Calculated properties

B2 ZrCu by PW91 -> near-Fermi-level density of states (DOS, window half-width ≈ 0.2 eV) 1.390 states/eV per atom, average electron speed at the Fermi level 2.943 10⁵ m/s, shear modulus (VRH average) 30.63 GPa, VRH-averaged elastic modulus E 85.05 GPa, elastic stiffness constant C11 146.3 GPa, elastic stiffness constant C12 117.4 GPa; vs measured: ZrCu (amorphous): shear modulus 28.7 GPa (ultrasonic velocity), Young's modulus 85.3 GPa (293 K)
Mn2NiZn (#123), uniaxially strained by +2% along [100], zero transverse strain by PBEsol -> near-Fermi-level density of states (DOS, window half-width ≈ 0.2 eV) 0.737 states/eV per atom, average electron speed at the Fermi level 3.373 10⁵ m/s, electron spin polarization in an energy window around EF -43.68 %, maximum atom-resolved spin moment 3.382 μ_B, elastic strain energy 2.525 meV per atom, uniaxial tensile stress (negative in compression) 3.097 GPa